We ran transition-state theory on r2SCAN+rVV10 on the reaction SiH4(g) + Cl* → SiH3* + HCl(g) (exchange with a surface group; the two bonds swap partners) at a surface Si atom that is rebonded to a step on stepped Cl-covered Si(001)-(2×1) with SB steps of the rebonded type (lateral cell area of 4.73 nm²) (remark: not checked against measurements) and found that its log10 of the reaction rate per free site in s⁻¹ from the gas at 1 Torr and 400 °C is -8.8, its log10 of the reaction rate per free site in s⁻¹ from the gas at 1 Torr and 600 °C is -6.0, its log10 of the reaction rate per free site in s⁻¹ from the gas at 1 Torr and 800 °C is -4.1, its log10 of the reaction rate per free site in s⁻¹ from the gas at 1 Torr and 1000 °C is -2.8 and its log10 of the rate coefficient in s⁻¹ for crossing the barrier out of the adsorbed state at 400 °C is -1.1.
We ran transition-state theory on HSE06-D3(BJ)//r2SCAN+rVV10 with a CCSD(T) cluster correction on the etch step (*O)Si(OH)3 + HF(g) → *OH + SiF(OH)3(g) (HF breaking the last Si-O back bond; once the site has reacted with 2 H2O) on hydroxylated α-cristobalite SiO2(101) (4.9 OH/nm², single silanols) (1.63 nm² slab model) (remark: r2SCAN+rVV10 missed its lab check on barriers) and found that its log10 of the reaction rate per free site in s⁻¹ from the gas phase at 1 Torr and 250 °C is -8.0, its log10 of the reaction rate per free site in s⁻¹ from the gas phase at 1 Torr and 600 °C is -4.1, its common logarithm of the rate coefficient in s⁻¹ for crossing the barrier from the adsorbed state at 25 °C is -15.7, its common logarithm of the rate coefficient in s⁻¹ for crossing the barrier from the adsorbed state at 250 °C is -3.8 and its common logarithm of the rate coefficient in s⁻¹ for crossing the barrier from the adsorbed state at 600 °C is 2.6.